- Ta₃Te₄Se₂ (C2/m): r²SCAN+rVV10 layer net moment 0.28 μB per formula unit, layer thickness between outermost nuclei 3.95 Å, layer spacing in the crystal 6.66 Å, shortest contact between layers 3.56 Å
- TiUSe₄ (P2/m): r²SCAN+rVV10 layer net moment 2 μB per formula unit, layer thickness between outermost nuclei 3.09 Å, layer strain when freed 0.0 %, layer spacing in the crystal 6.07 Å, shortest contact between layers 3.65 Å